- Ni substituting for Si at the coincidence interface of tetragonal MoSi2(110) with Ti-terminated TiN(111), one solute atom per 0.71 nm², matched at 4:9 surface cells, rotated by 0.1°, TiN strained by 0.9% and 0.6%: PBEsol (remark: not checked against measurements; an idealized interface, with no sites tried inside the TiN) segregation energy at the most stable site, relative to a substitutional site in bulk MoSi2 (negative = favorable segregation) -0.71 eV